At the TASK on r2SCAN+rVV10 geometries level, (001)-oriented polar orthorhombic ZrO2 (space group Pca2_1) between short-circuited (110)-oriented tungsten electrodes (t = 8 cation planes, W (bcc) strained to film, abrupt, single-domain, P relative to Fm-3m fluorite) (remark: the same calculation in r2SCAN+rVV10 missed its lab check; includes any change in the interface's bonding) shows a change in the electron barrier on polarization switching (pointing away from the electrode minus toward it) of -0.37 eV.